Computed values

r2SCAN run on amorphous mixed oxide of indium, gallium and zinc in the atomic proportions 4:2:3, O atom (bonded to 3 In; to 3 In and 1 Zn without the defect; 2.50 Å from the defect) at an O vacancy holding two H (charge +2; as one H on metal and a hydroxyl; the missing O was bonded to 1 In, 1 Ga and 2 Zn; nearest metals Ga at 1.8 Å, Zn at 2.1 Å, In at 2.5 Å, Zn at 2.9 Å and Zn at 3.5 Å) (remark: such values missed their lab check; a learned potential made the glass) finished: ¹⁷O C_Q = 4.34 MHz, EFG asymmetry parameter η = 0.49
HSE06 on r2SCAN geometries run on amorphous mixed oxide of indium, gallium and zinc in the atomic proportions 2:1:1, O atom (bonded to 1 In and 2 Ga; 1.68 Å from the defect) at an O vacancy holding two H (charge +2; as one H on metal and a hydroxyl; the missing O was bonded to 1 In, 1 Ga and 2 Zn; nearest metals In at 1.8 Å, Zn at 2.0 Å, Zn at 2.2 Å, Ga at 2.4 Å and Zn at 3.6 Å) (remark: such values missed their lab check; a learned potential made the glass) finished: ¹⁷O C_Q = -3.77 MHz
LAK on r2SCAN geometries run on amorphous In-Ga-Zn oxide (In:Ga:Zn = 5:1:6), O atom (bonded to 2 In and 2 Zn; 3.03 Å from the defect) at an O vacancy holding one H (charge -1; as H on metal; the missing O was bonded to 2 In and 2 Zn; nearest metals Zn at 1.8 Å, In at 2.0 Å, Zn at 2.3 Å, In at 2.7 Å and In at 3.7 Å) (remark: such values missed their lab check; a learned potential made the glass; it may ionize in a larger cell; metals trap two of the electrons, and in HSE06 such forms are almost never as stable as charge +1) finished: ¹⁷O C_Q = -1.94 MHz
HSE06 on r2SCAN geometries run on amorphous InGaZnO4, O atom (bonded to 2 In and 1 Zn; 2.61 Å from the defect) at an O vacancy holding one H (charge -1; as H on metal; the missing O was bonded to 1 In, 1 Ga and 2 Zn; nearest metals Ga at 2.0 Å, In at 2.1 Å, Zn at 2.3 Å, Zn at 2.4 Å and In at 3.6 Å) (remark: such values missed their lab check; a learned potential made the glass; it may ionize in a larger cell; metals trap two of the electrons, and in HSE06 such forms are almost never as stable as charge +1) finished: ¹⁷O C_Q = 4.92 MHz
LAK on r2SCAN geometries run on amorphous mixed oxide of indium, gallium and zinc in the atomic proportions 1:3:6, O atom (bonded to 1 Ga and 3 Zn; 2.83 Å from the defect) at an O vacancy (charge 0; the missing O was bonded to 2 Ga and 2 Zn; nearest metals Ga at 1.4 Å, Ga at 1.6 Å, Zn at 2.1 Å, Zn at 2.5 Å and Zn at 3.3 Å) (remark: such values missed their lab check; a learned potential made the glass) finished: ¹⁷O C_Q = -3.36 MHz
LAK on r2SCAN geometries run on amorphous In-Ga oxide (In:Ga = 1:5), O atom (bonded to 3 In and 1 Ga at 1.84 to 2.55 Å), defect-free, quenched sample 2 (remark: such values missed their lab check; a learned potential made the glass) finished: ¹⁷O C_Q = 2.27 MHz
r2SCAN run on amorphous mixed oxide of indium, gallium and zinc in the atomic proportions 1:2:1, O atom (bonded to 3 In and 1 Ga; 2.46 Å from the defect) at an O vacancy (charge 0; the missing O was bonded to 1 In, 2 Ga and 1 Zn; nearest metals Ga at 1.6 Å, In at 1.7 Å, Ga at 2.5 Å, Zn at 2.6 Å and In at 3.8 Å) (remark: such values missed their lab check; a learned potential made the glass) finished: ¹⁷O C_Q = 1.76 MHz, EFG asymmetry parameter η = 0.20
r2SCAN run on amorphous In-Ga-Zn oxide (In:Ga:Zn = 1:1:4), O atom (bonded to 1 Ga and 2 Zn; 3.29 Å from the defect) at an O vacancy holding one H (charge +1; as H on metal; the missing O was bonded to 1 Ga and 2 Zn; nearest metals Zn at 1.9 Å, Ga at 1.9 Å, Zn at 2.3 Å, Zn at 3.5 Å and In at 3.6 Å) (remark: such values missed their lab check; a learned potential made the glass) finished: ¹⁷O C_Q = 5.72 MHz, EFG asymmetry parameter η = 0.53
LAK on r2SCAN geometries run on amorphous mixed oxide of indium, gallium and zinc in the atomic proportions 2:2:1, O atom (bonded to 2 In, 1 Ga and 1 Zn at 1.85 to 2.28 Å), quenched structure 3, no defects (remark: such values missed their lab check; a learned potential made the glass) finished: ¹⁷O C_Q = 2.70 MHz
LAK on r2SCAN geometries run on amorphous mixed oxide of indium, gallium and zinc in the atomic proportions 1:3:2, O atom (bonded to 1 In and 3 Zn at 1.94 to 2.14 Å), quenched structure 2, no defects (remark: such values missed their lab check; a learned potential made the glass) finished: ¹⁷O C_Q = -2.34 MHz
r2SCAN run on amorphous mixed oxide of indium, gallium and zinc in the atomic proportions 4:1:1, O atom (bonded to 2 In and 1 Ga; 3.33 Å from the defect) at an O vacancy (charge +2; the missing O was bonded to 2 In and 2 Ga; nearest metals Ga at 2.2 Å, In at 2.3 Å, In at 2.5 Å, Ga at 2.8 Å and Zn at 3.3 Å) (remark: such values missed their lab check; a learned potential made the glass; includes a lasting rearrangement of the glass) finished: ¹⁷O C_Q = 4.07 MHz, EFG asymmetry parameter η = 0.55
LAK on r2SCAN geometries run on a-InGaO (In:Ga = 1:1), O atom (bonded to 1 In and 2 Ga at 1.80 to 2.14 Å), quenched structure 4, no defects (remark: such values missed their lab check; a learned potential made the glass) finished: ¹⁷O C_Q = 5.50 MHz